Computed values

## SiC in P6_3mc, substitutional N on the C site at the C-core 30° Shockley partial in the basal plane, 4H polytype, Burgers vector 1/3⟨1-100⟩, line along ⟨11-20⟩, glide plane (0001), core structure: glide set, with its core atoms paired along the line, one defect per 12.3 Å of line
r²SCAN results
d_min(N–X) in bulk, X = any neighboring atom, charge state +1: 1.91 Å
Löwdin atomic charge on N in the bulk (q = +1): -0.87 e